Computed values

crystal	system	theory	remark	zero-point vibrational energy correction for the pre-reactive complex with respect to the separated molecule and glass [eV]	zero-point energy (ZPE) contribution to the transition state energy, referenced to the isolated molecule and the empty glass [eV]	change in zero-point energy on reaction, from the free gas and the empty glass to the reacted glass and the free by-product [eV]
p-OSG (SiCOH) with 2 CH3 per 3 Si (cell composition Si$_{27}$C$_{18}$O$_{45}$H$_{54}$)	reaction Si-CH3 + HCl → Si-Cl + CH4 of one molecule with one Si-CH3 bond, at one 1.84 Å bond picked for a low transition state, with the attacked Si bonded to O at 1.61, O at 1.63, O at 1.63 and C at 1.84 Å, and the leaving C to 3 H and 1 Si at angles of 111°, 111° and 112° to the bond	r²SCAN+rVV10	the glass is a bond-switching model	0.05	0.06	0.08